When PbCaSe2 in No. 123 is calculated with r2SCAN+rVV10, the mean Bader basin volume (Ca) is 14.5 Å³, the mean Bader basin volume (Pb) is 24.6 Å³ and the mean Bader basin volume (Se) is 35.6 Å³. When MnSbSe4 in No. 10 is calculated with r2SCAN+rVV10, the mean Bader basin volume (Mn) is 10.6 Å³, the mean Bader basin volume (Sb) is 19.0 Å³ and the mean Bader basin volume (Se) is 28.1 Å³. When NaBO2 (sodium metaborate) in No. 167 is calculated with r2SCAN, the mean Bader basin volume (Na) is 8.3 Å³, the mean Bader basin volume (B) is 1.6 Å³ and the mean Bader basin volume (O) is 16.5 Å³. We ran r2SCAN on Ir4ZrY2Ge3 in No. 115 and found that its mean Bader basin volume (Y) is 15.2 Å³, its mean Bader basin volume (Zr) is 13.8 Å³, its mean Bader basin volume (Ir) is 23.5 Å³ and its mean Bader basin volume (Ge) is 15.7 Å³. We ran r2SCAN on Zn8Pt6Mg in No. 148 and found that its mean Bader basin volume (Mg) is 5.4 Å³, its mean Bader basin volume (Pt) is 22.2 Å³ and its mean Bader basin volume (Zn) is 13.1 Å³. When Cu3SrSi2 in No. 12 is calculated with r2SCAN, the mean Bader basin volume (Sr) is 18.5 Å³, the mean Bader basin volume (Cu) is 14.2 Å³ and the mean Bader basin volume (Si) is 19.5 Å³. We ran r2SCAN on PdHf3Sb7 in No. 62 and found that its mean Bader basin volume (Hf) is 15.5 Å³, its mean Bader basin volume (Pd) is 19.5 Å³ and its mean Bader basin volume (Sb) is 27.0 Å³. We ran r2SCAN on Nb4HfSb4 in No. 87 and found that its mean Bader basin volume (Hf) is 16.1 Å³, its mean Bader basin volume (Nb) is 17.4 Å³ and its mean Bader basin volume (Sb) is 27.7 Å³. When Cs4SrCl6 in R-3c is calculated with r2SCAN+rVV10, the mean Bader basin volume (Cs) is 38.4 Å³, the mean Bader basin volume (Sr) is 18.1 Å³ and the mean Bader basin volume (Cl) is 36.5 Å³. When Al3ZnV12 in No. 47 is calculated with r2SCAN, the mean Bader basin volume (V) is 13.2 Å³, the mean Bader basin volume (Zn) is 16.4 Å³ and the mean Bader basin volume (Al) is 14.6 Å³. We ran r2SCAN+U on Co2FeGeO6 in R3 and found that its mean Bader basin volume (Co) is 8.1 Å³, its mean Bader basin volume (Fe) is 7.8 Å³, its mean Bader basin volume (Ge) is 6.1 Å³ and its mean Bader basin volume (O) is 11.0 Å³. When Ni3BaAs2 in No. 12 is calculated with r2SCAN, the mean Bader basin volume (Ba) is 26.3 Å³, the mean Bader basin volume (Ni) is 12.7 Å³ and the mean Bader basin volume (As) is 21.6 Å³.